compound  space group  case  functional  result
Ni5Pt7  C2/m  -  r²SCAN  average Bader charge of Ni 0.42 e; average Bader charge of Pt -0.30 e
La4PdAl  P2_1/m  -  r²SCAN  reflectivity at 450 nm 56 %; reflectivity at 550 nm 64 %; reflectivity at 633 nm 65 %; reflectivity at 650 nm 65 %
Rb2TeSe2  Imm2  -  r²SCAN+rVV10 shifted to the HSE06 gap  calculated absorption onset relative to the band gap 1.02 eV; direct absorption onset at α = 10 μm⁻¹ 2.59 eV; direct-transition absorption coefficient α(589 nm) 0.050 per μm; η_max of an ideal 0.5 μm thick solar cell (direct transitions only) 9.4 %
RbLiI2Br6  P1  -  r²SCAN+rVV10  DOS at the Fermi level (SOC included) 0.11 per eV per atom
Ca3Cu2Si4  C2/m  -  r²SCAN  reflectivity at 450 nm 39 %; reflectivity at 550 nm 41 %; reflectivity at 633 nm 39 %; reflectivity at 650 nm 39 %
Tl2CaBr8  C2/m  -  r²SCAN+rVV10  effective mass of electrons 0.42 m_0
Tb2SiO4Se  Pbcm  -  r²SCAN  Si-site V_zz 2.32 ×10²¹ V/m²; electric field gradient asymmetry η at the silicon nucleus 0.13; Se-site V_zz 4.24 ×10²¹ V/m²; electric field gradient asymmetry η at the selenium nucleus 0.78
LaCu2Al  R-3m  -  r²SCAN  ΔE_f -0.34 eV per atom
NaIr2Ga2  P4/mbm  -  r²SCAN  Ir 5d PDOS per atom integrated over occupied states 8.2; E_F-referenced center of mass of the occupied Ir 5d partial DOS -2.36 eV; Ga 4s PDOS per atom integrated over occupied states 1.1; E_F-referenced center of mass of the occupied Ga 4s partial DOS -7.18 eV; Ga 4p PDOS per atom integrated over occupied states 2.2; E_F-referenced center of mass of the occupied Ga 4p partial DOS -3.79 eV
La4Pt3Sn  Pmm2  119Sn Mössbauer spectrum  r²SCAN  isomeric shift of Sn referred to CaSnO3 or SnO2 1.97 mm/s; quadrupole splitting ΔE_Q of Sn 0.60 mm/s; Sn-site V_zz -7.18 ×10²¹ V/m²; electric field gradient asymmetry η at the tin nucleus 0.13
K2LaBiO4  P2/m  -  r²SCAN shifted to the HSE06 gap + spin-orbit coupling  refractive index at 589 nm normal to the ab plane 2.08; n_b(589 nm) 2.26; real part of the refractive index for E ∥ a at 589 nm 2.27
Ca2YZn  P4mm  -  r²SCAN  average interband contribution to Im(ε) in the 800–2500 nm range 42